Computed values

When Al4As3Sb (Pm-3m) is calculated with PET-OMat-S (machine-learned potential) (remark: doubtful: the cell and its end members may not have kept one structure), the alloy formation enthalpy from the Fm-3m parent compounds AlAs and AlSb is 50.34 meV per atom.